First-principles data

AM05 predicts that half-Heusler TiIrSb (+2.4% uniaxial strain along [110]) has a volume of 19.1 Å³ per atom.